Relaxed structures from a DFT study of a Ga vacancy near the interface of pseudomorphic Al0.25Ga0.75N on GaN(0001)

They can include metastable forms and reference structures, such as a clean host or a free molecule. Learned potentials proposed many of the starting structures, and made any amorphous part.

A periodic cell (Al40Ga279N320, charge +3), relaxed in HSE06:
639
Lattice="12.7344 11.0283 0 -12.7344 11.0283 0 0 0 25.7721" pbc="T T T"
N 0.023 1.816 0.707
N -4.787 4.592 0.709
N 4.763 4.584 0.717
N -3.183 7.345 0.713
N -0.002 7.34 0.677
N 3.166 7.331 0.722
N 6.358 7.343 0.667
N -6.372 7.35 0.661
N -11.141 10.086 0.69
N -7.964 10.104 0.707
N -4.774 10.103 0.706
N -1.594 10.101 0.709
N 1.59 10.098 0.71
N 4.765 10.094 0.709
N 7.956 10.1 0.709
N 11.137 10.068 0.705
N -9.549 12.86 0.659
N -6.367 12.863 0.707
N -3.183 12.861 0.661
N -0.002 12.861 0.705
N 3.178 12.857 0.66
N 6.36 12.86 0.709
N 9.527 12.872 0.663
N -4.783 15.613 0.706
N -1.594 15.613 0.705
N 1.587 15.609 0.702
N 4.772 15.614 0.704
N -3.189 18.371 0.708
N -0.002 18.363 0.658
N 3.184 18.372 0.702
N 1.544 4.55 0.778
N -1.578 4.565 0.758
Ga 11.145 11.93 0.844
Ga 3.18 3.648 1.342
Ga -3.202 3.69 1.311
Ga -4.789 6.446 1.319
Ga -1.588 6.438 1.327
Ga 1.572 6.414 1.347
Ga 4.77 6.423 1.333
Ga -9.544 9.178 1.342
Ga -6.369 9.186 1.325
Ga -3.185 9.192 1.338
Ga -0.004 9.181 1.331
Ga 3.171 9.175 1.341
Ga 6.351 9.17 1.325
Ga 9.529 9.166 1.316
Ga -7.962 11.945 1.334
Ga -4.77 11.947 1.326
Ga -1.598 11.945 1.326
Ga 1.589 11.941 1.325
Ga 4.753 11.936 1.317
Ga 7.938 11.932 1.304
Ga -6.373 14.694 1.339
Ga -3.188 14.689 1.324
Ga -0.003 14.693 1.336
Ga 3.178 14.688 1.321
Ga 6.352 14.701 1.332
Ga -4.792 17.448 1.318
Ga -1.588 17.447 1.319
Ga 1.595 17.446 1.313
Ga 4.779 17.458 1.322
Ga 0.028 20.186 1.299
Ga -0.025 3.598 1.397
Ga -11.103 11.912 1.387
N -3.212 3.714 3.284
N 3.173 3.663 3.307
N -1.592 6.441 3.292
N 1.56 6.385 3.312
N 4.769 6.428 3.295
N -4.783 6.457 3.283
N -9.537 9.156 3.298
N -6.364 9.193 3.286
N -3.182 9.199 3.293
N -0.001 9.181 3.292
N 3.174 9.172 3.298
N 6.37 9.188 3.289
N 9.543 9.195 3.284
N -11.057 11.891 3.259
N -1.591 11.947 3.286
N 1.59 11.94 3.286
N 4.76 11.93 3.28
N 7.964 11.94 3.276
N -7.931 11.952 3.293
N -4.762 11.952 3.285
N -6.37 14.706 3.296
N -3.185 14.704 3.286
N -0.001 14.699 3.292
N 3.184 14.688 3.283
N 6.36 14.695 3.294
N 1.607 17.438 3.277
N 4.786 17.448 3.284
N -4.791 17.458 3.282
N -1.588 17.463 3.287
N 0.031 20.189 3.268
N -0.078 3.509 3.523
Ga 4.777 4.587 3.93
Ga -4.846 4.66 3.932
Ga 3.174 7.337 3.93
Ga 6.355 7.346 3.931
Ga -6.382 7.371 3.927
Ga -3.198 7.383 3.93
Ga 0.002 7.361 3.947
Ga -11.11 10.149 3.89
Ga -7.959 10.115 3.909
Ga -4.777 10.12 3.922
Ga -1.59 10.116 3.927
Ga 1.587 10.107 3.928
Ga 4.763 10.093 3.926
Ga 7.941 10.099 3.942
Ga -9.573 12.83 3.892
Ga -6.354 12.866 3.918
Ga -3.177 12.866 3.927
Ga -0.002 12.86 3.925
Ga 3.167 12.858 3.928
Ga 6.3 12.867 3.928
Ga -4.778 15.612 3.924
Ga -1.593 15.609 3.923
Ga 1.594 15.602 3.923
Ga 4.757 15.621 3.925
Ga -3.205 18.321 3.924
Ga 0.036 18.316 3.924
Ga 3.195 18.364 3.917
Ga 1.634 4.573 3.996
Ga -1.692 4.681 3.989
Ga 11.172 9.737 4.015
Ga 9.24 13.067 4.039
N -0.484 2.342 4.163
N -0.327 2.216 5.411
N -4.791 4.611 5.881
N 1.63 4.641 5.922
N 4.782 4.603 5.888
N -1.641 4.671 5.91
N -6.376 7.361 5.882
N -3.202 7.38 5.883
N 0 7.368 5.897
N 3.193 7.369 5.885
N 6.372 7.359 5.883
N -11.138 10.099 5.871
N -7.96 10.119 5.879
N -4.78 10.125 5.88
N -1.592 10.119 5.884
N 1.594 10.117 5.884
N 4.779 10.117 5.881
N 7.959 10.119 5.884
N 11.159 10.129 5.854
N -9.528 12.891 5.877
N -6.348 12.884 5.88
N -3.176 12.877 5.883
N 0.001 12.871 5.881
N 3.181 12.87 5.881
N 6.358 12.871 5.876
N 9.5 12.899 5.887
N -4.767 15.636 5.88
N -1.589 15.633 5.879
N 1.59 15.625 5.879
N 4.77 15.623 5.88
N -3.176 18.397 5.874
N 0.002 18.392 5.876
N 3.183 18.366 5.877
Ga 11.089 11.964 6.428
Ga 0.004 3.864 6.523
Ga 4.779 6.441 6.528
Ga -4.787 6.46 6.532
Ga 1.609 6.49 6.548
Ga -9.512 9.15 6.519
Ga -6.362 9.2 6.522
Ga -3.19 9.22 6.528
Ga 0 9.215 6.531
Ga 3.184 9.205 6.527
Ga 6.354 9.188 6.53
Ga 9.521 9.185 6.544
Ga 4.759 11.949 6.529
Ga -7.899 11.953 6.519
Ga -4.761 11.959 6.524
Ga -1.588 11.957 6.525
Ga 1.588 11.954 6.526
Ga -6.355 14.718 6.527
Ga -3.179 14.711 6.523
Ga -0.001 14.705 6.523
Ga 3.178 14.705 6.525
Ga 6.35 14.712 6.532
Ga -4.776 17.464 6.527
Ga -1.589 17.459 6.525
Ga 1.596 17.452 6.527
Ga 4.778 17.456 6.526
Ga 0.033 20.207 6.546
Ga -3.211 3.738 6.57
Ga 3.211 3.695 6.551
Ga -1.612 6.514 6.552
Ga -10.852 11.799 6.596
Ga 7.905 11.935 6.556
N 0 3.687 8.439
N 11.168 11.976 8.368
N -3.186 3.691 8.489
N 3.19 3.687 8.489
N -4.775 6.442 8.479
N 1.593 6.449 8.489
N 4.778 6.444 8.478
N -1.593 6.452 8.49
N -9.55 9.197 8.471
N -6.367 9.198 8.474
N -3.184 9.201 8.481
N 0.001 9.202 8.481
N 3.187 9.2 8.48
N 6.372 9.2 8.476
N 9.559 9.208 8.474
N -11.137 11.957 8.455
N -7.956 11.956 8.471
N -4.773 11.956 8.476
N -1.59 11.956 8.477
N 1.594 11.955 8.477
N 4.78 11.955 8.477
N 7.963 11.955 8.482
N -6.363 14.715 8.48
N -3.181 14.714 8.475
N 0.001 14.712 8.477
N 3.184 14.711 8.476
N 6.368 14.71 8.479
N -4.769 17.475 8.475
N -1.59 17.472 8.471
N 1.591 17.469 8.474
N 4.776 17.466 8.476
N 0.002 20.228 8.473
Ga 0.002 1.857 9.095
Ga -4.788 4.612 9.135
Ga -1.596 4.619 9.127
Ga 1.605 4.615 9.124
Ga 4.788 4.612 9.129
Ga -6.37 7.362 9.121
Ga -3.19 7.369 9.133
Ga 0.002 7.374 9.132
Ga 3.191 7.365 9.13
Ga 6.371 7.36 9.121
Ga -11.139 10.095 9.136
Ga -7.951 10.116 9.121
Ga -4.776 10.121 9.122
Ga -1.591 10.122 9.124
Ga 1.593 10.121 9.124
Ga 4.776 10.118 9.125
Ga 7.954 10.114 9.131
Ga 11.151 10.13 9.1
Ga -9.522 12.891 9.137
Ga -6.356 12.876 9.123
Ga -3.18 12.875 9.118
Ga 0.001 12.872 9.12
Ga 3.182 12.873 9.12
Ga 6.361 12.876 9.131
Ga 9.557 12.878 9.103
Ga -4.767 15.633 9.121
Ga -1.591 15.628 9.119
Ga 1.592 15.626 9.121
Ga 4.77 15.63 9.124
Ga -3.178 18.384 9.124
Ga 0 18.377 9.122
Ga 3.186 18.379 9.122
N 0.002 1.843 11.037
N 11.149 10.13 11.046
N 9.562 12.869 11.045
N -4.772 4.602 11.077
N -1.589 4.602 11.068
N 1.593 4.601 11.068
N 4.775 4.604 11.076
N -6.367 7.358 11.067
N -3.185 7.355 11.079
N 0.001 7.359 11.075
N 3.186 7.356 11.078
N 6.37 7.36 11.068
N -11.144 10.12 11.069
N -7.957 10.117 11.07
N -4.778 10.117 11.073
N -1.589 10.117 11.075
N 1.591 10.116 11.075
N 4.781 10.117 11.074
N 7.96 10.117 11.072
N -9.551 12.872 11.068
N -6.367 12.871 11.072
N -3.183 12.874 11.067
N 0.002 12.87 11.072
N 3.186 12.872 11.068
N 6.371 12.87 11.075
N -4.771 15.634 11.072
N -1.593 15.633 11.07
N 1.595 15.632 11.071
N 4.774 15.63 11.073
N -3.18 18.389 11.069
N 0 18.39 11.065
N 3.184 18.385 11.07
Ga -3.181 3.679 11.713
Ga 0.002 3.682 11.704
Ga 3.186 3.684 11.72
Ga -4.778 6.442 11.722
Ga -1.589 6.444 11.721
Ga 1.591 6.443 11.72
Ga 4.781 6.442 11.721
Ga -9.546 9.194 11.707
Ga -6.365 9.194 11.717
Ga -3.183 9.199 11.708
Ga 0.001 9.198 11.721
Ga 3.184 9.198 11.709
Ga 6.368 9.193 11.72
Ga 9.556 9.2 11.701
Ga -11.141 11.957 11.715
Ga -7.955 11.953 11.72
Ga -4.771 11.955 11.716
Ga -1.593 11.955 11.716
Ga 1.594 11.955 11.717
Ga 4.774 11.953 11.72
Ga 7.966 11.955 11.714
Ga 11.146 11.958 11.713
Ga -6.363 14.711 11.707
Ga -3.182 14.708 11.716
Ga 0.001 14.709 11.704
Ga 3.183 14.707 11.717
Ga 6.366 14.71 11.711
Ga -4.775 17.47 11.717
Ga -1.589 17.467 11.717
Ga 1.591 17.467 11.717
Ga 4.778 17.467 11.717
Ga -0.002 20.223 11.713
N 0 3.676 13.644
N -9.552 9.195 13.648
N 9.555 9.197 13.643
N -6.367 14.709 13.649
N 0 14.708 13.647
N -3.181 3.642 13.667
N 3.183 3.645 13.672
N -4.805 6.453 13.675
N -1.562 6.451 13.674
N 1.562 6.452 13.674
N 4.807 6.455 13.675
N -6.368 9.159 13.672
N -3.183 9.193 13.651
N 0 9.159 13.675
N 3.185 9.193 13.652
N 6.37 9.16 13.674
N -11.115 11.97 13.666
N -7.99 11.969 13.672
N -4.746 11.968 13.672
N -1.622 11.968 13.672
N 1.623 11.968 13.673
N 4.748 11.968 13.674
N 7.994 11.97 13.668
N 11.116 11.97 13.665
N -3.183 14.674 13.671
N 3.184 14.673 13.672
N 6.368 14.707 13.652
N -4.804 17.484 13.672
N -1.561 17.484 13.671
N 1.561 17.484 13.671
N 4.805 17.482 13.672
N -0.002 20.191 13.666
Ga 0 1.844 14.297
Ga -4.776 4.597 14.294
Ga -1.59 4.596 14.294
Ga 1.59 4.597 14.295
Ga 4.779 4.598 14.294
Al -6.368 7.355 14.279
Ga -3.184 7.358 14.295
Al 0 7.355 14.28
Ga 3.184 7.357 14.295
Al 6.368 7.356 14.28
Ga -11.142 10.112 14.292
Ga -7.96 10.112 14.293
Ga -4.774 10.112 14.293
Ga -1.593 10.112 14.294
Ga 1.593 10.112 14.295
Ga 4.774 10.111 14.295
Ga 7.963 10.113 14.292
Ga 11.142 10.114 14.294
Al -9.551 12.87 14.278
Ga -6.366 12.872 14.293
Al -3.183 12.87 14.277
Ga 0 12.871 14.291
Al 3.184 12.869 14.279
Ga 6.369 12.871 14.293
Al 9.553 12.87 14.28
Ga -4.775 15.626 14.292
Ga -1.59 15.625 14.291
Ga 1.59 15.625 14.291
Ga 4.776 15.625 14.293
Ga -3.182 18.387 14.291
Al 0 18.384 14.276
Ga 3.183 18.385 14.292
N -0.002 1.873 16.249
N -4.804 4.577 16.248
N -1.562 4.576 16.249
N 1.559 4.577 16.248
N 4.804 4.578 16.247
N -6.367 7.352 16.172
N -3.183 7.387 16.248
N -0.001 7.351 16.173
N 3.182 7.386 16.248
N 6.366 7.353 16.173
N -11.114 10.094 16.245
N -7.99 10.093 16.245
N -4.746 10.092 16.246
N -1.622 10.092 16.248
N 1.621 10.091 16.248
N 4.745 10.091 16.248
N 7.99 10.093 16.247
N 11.112 10.095 16.247
N -9.553 12.867 16.171
N -6.368 12.902 16.246
N -3.184 12.867 16.17
N 0 12.902 16.245
N 3.184 12.866 16.171
N 6.369 12.9 16.248
N 9.553 12.866 16.173
N -4.807 15.607 16.246
N -1.562 15.607 16.244
N 1.561 15.607 16.244
N 4.806 15.606 16.246
N -3.184 18.418 16.246
N -0.001 18.384 16.169
N 3.183 18.416 16.244
Al -9.551 9.19 16.843
Ga -6.367 9.182 16.849
Al -3.184 9.191 16.847
Al 3.182 9.189 16.848
Ga 6.366 9.182 16.85
Al 9.55 9.191 16.848
Ga -7.966 11.952 16.849
Ga -4.768 11.952 16.849
Ga -1.6 11.952 16.849
Ga 1.598 11.951 16.849
Ga 4.767 11.951 16.849
Al -6.368 14.705 16.846
Ga -3.184 14.696 16.848
Al -0.001 14.704 16.844
Ga 3.183 14.696 16.848
Al 6.367 14.704 16.846
Ga -4.784 17.466 16.849
Ga -1.585 17.465 16.847
Ga 1.584 17.466 16.847
Ga 4.782 17.466 16.849
Ga -3.184 3.668 16.854
Al -0.001 3.676 16.851
Ga 3.183 3.669 16.851
Ga -4.783 6.438 16.851
Ga -1.585 6.438 16.852
Ga 1.583 6.438 16.853
Ga 4.781 6.437 16.852
Ga -0.001 9.182 16.852
Ga -11.136 11.953 16.853
Ga 7.967 11.952 16.853
Ga 11.135 11.952 16.856
Ga -0.001 20.211 16.85
N -0.002 3.672 18.746
N -9.552 9.188 18.735
N -3.185 9.187 18.739
N 3.181 9.186 18.741
N 9.551 9.189 18.743
N -6.37 14.703 18.738
N -0.002 14.701 18.736
N 6.366 14.702 18.739
N -3.184 3.635 18.815
N 3.181 3.637 18.808
N -4.808 6.45 18.809
N -1.56 6.449 18.811
N 1.557 6.448 18.811
N 4.804 6.449 18.81
N -0.002 9.148 18.81
N 6.365 9.15 18.808
N -6.368 9.151 18.805
N -11.113 11.965 18.812
N -7.993 11.965 18.805
N -4.745 11.964 18.805
N -1.626 11.963 18.806
N 1.622 11.962 18.806
N 4.741 11.962 18.807
N 7.992 11.965 18.814
N 11.109 11.964 18.818
N -3.186 14.664 18.805
N 3.182 14.664 18.805
N -4.81 17.478 18.807
N -1.562 17.477 18.804
N 1.558 17.478 18.803
N 4.807 17.478 18.805
N -0.003 20.18 18.81
Ga -0.001 1.844 19.415
Ga -4.785 4.591 19.408
Ga -1.586 4.591 19.41
Ga 1.586 4.59 19.411
Ga 4.78 4.588 19.411
Al -0.001 7.349 19.413
Al 6.364 7.348 19.407
Al -6.369 7.351 19.405
Ga -3.184 7.358 19.41
Ga 3.18 7.356 19.412
Ga -11.134 10.101 19.402
Ga -7.965 10.104 19.404
Ga -4.77 10.104 19.407
Ga -1.6 10.103 19.409
Ga 1.596 10.102 19.409
Ga 4.765 10.101 19.408
Ga 7.961 10.101 19.405
Ga 11.134 10.103 19.412
Al -9.549 12.866 19.407
Ga -6.368 12.872 19.407
Al -3.185 12.863 19.405
Ga -0.002 12.87 19.406
Al 3.18 12.863 19.405
Ga 6.362 12.872 19.405
Al 9.549 12.864 19.416
Ga -4.784 15.615 19.407
Ga -1.587 15.615 19.404
Ga 1.583 15.616 19.404
Ga 4.779 15.617 19.405
Ga -3.186 18.381 19.404
Al -0.002 18.374 19.402
Ga 3.183 18.385 19.403
N -6.369 7.349 21.297
N -0.002 7.344 21.309
N 6.362 7.345 21.301
N -9.55 12.866 21.3
N -3.185 12.861 21.297
N 3.18 12.86 21.297
N 9.551 12.862 21.321
N -0.002 18.371 21.295
N -0.004 1.869 21.389
N -4.811 4.573 21.372
N -1.561 4.573 21.375
N 1.557 4.571 21.373
N 4.802 4.57 21.373
N -3.183 7.384 21.373
N 3.177 7.381 21.375
N -11.109 10.083 21.364
N -7.992 10.087 21.364
N -4.744 10.086 21.367
N -1.625 10.085 21.369
N 1.621 10.084 21.37
N 4.737 10.083 21.37
N 7.985 10.084 21.369
N 11.107 10.087 21.386
N -6.368 12.899 21.366
N -0.003 12.897 21.366
N 6.361 12.899 21.369
N -4.812 15.598 21.368
N -1.563 15.598 21.365
N 1.557 15.598 21.364
N 4.805 15.6 21.366
N -3.188 18.409 21.366
N 3.182 18.411 21.364
Ga -3.187 3.676 21.963
Al 0 3.679 21.967
Ga 3.179 3.664 21.975
Ga -4.786 6.438 21.965
Ga -1.587 6.435 21.975
Ga 1.582 6.429 21.978
Ga 4.777 6.43 21.97
Al -9.546 9.182 21.962
Ga -6.368 9.18 21.964
Al -3.185 9.187 21.968
Ga -0.003 9.177 21.969
Al 3.177 9.182 21.971
Ga 6.358 9.172 21.963
Al 9.539 9.176 21.957
Ga -11.124 11.941 21.954
Ga -7.964 11.946 21.965
Ga -4.769 11.947 21.965
Ga -1.602 11.946 21.965
Ga 1.594 11.945 21.964
Ga 4.759 11.944 21.963
Ga 7.952 11.942 21.956
Ga 11.134 11.946 21.971
Al -6.371 14.698 21.969
Ga -3.187 14.689 21.963
Al -0.003 14.697 21.964
Ga 3.18 14.689 21.961
Al 6.361 14.701 21.965
Ga -4.789 17.455 21.963
Ga -1.587 17.455 21.96
Ga 1.586 17.456 21.96
Ga 4.781 17.461 21.962
Ga 0.008 20.195 21.95
N -3.187 3.645 23.937
N 3.17 3.633 23.942
N -0.003 3.677 23.873
N -1.56 6.439 23.945
N 1.551 6.434 23.948
N 4.801 6.444 23.933
N -4.813 6.452 23.928
N -6.369 9.147 23.924
N -0.004 9.139 23.931
N 6.36 9.14 23.928
N -9.547 9.181 23.858
N -3.185 9.183 23.866
N 3.176 9.177 23.869
N 9.534 9.171 23.86
N -11.094 11.953 23.917
N -7.992 11.96 23.923
N -4.743 11.961 23.925
N -1.629 11.959 23.925
N 1.621 11.957 23.925
N 4.733 11.956 23.927
N 7.977 11.957 23.925
N -6.376 14.697 23.866
N -3.188 14.657 23.924
N -0.003 14.696 23.861
N 3.181 14.655 23.923
N 6.363 14.697 23.865
N -4.818 17.47 23.927
N -1.562 17.471 23.924
N 1.56 17.469 23.922
N 4.809 17.474 23.923
N 0.008 20.159 23.917
N 11.107 11.957 23.994
Ga 0.054 1.853 24.476
Ga -4.796 4.6 24.517
Ga -1.584 4.588 24.54
Ga 4.774 4.584 24.53
Al -0.002 7.347 24.543
Ga 3.177 7.346 24.532
Al 6.358 7.34 24.532
Al -6.373 7.352 24.529
Ga -3.188 7.356 24.523
Ga 11.138 10.041 24.459
Ga -11.127 10.092 24.515
Ga -7.962 10.102 24.522
Ga -4.773 10.103 24.521
Ga -1.598 10.102 24.523
Ga 1.59 10.099 24.524
Ga 4.76 10.095 24.521
Ga 7.947 10.093 24.512
Al -9.54 12.859 24.539
Ga -6.367 12.863 24.523
Al -3.185 12.858 24.531
Ga -0.004 12.862 24.52
Al 3.174 12.858 24.528
Ga 6.346 12.867 24.515
Al 9.508 12.882 24.484
Ga -4.786 15.607 24.52
Ga -1.591 15.607 24.518
Ga 1.585 15.608 24.516
Ga 4.77 15.617 24.517
Ga -3.193 18.358 24.515
Al 0.003 18.356 24.523
Ga 3.184 18.377 24.517
Ga 1.581 4.583 24.557
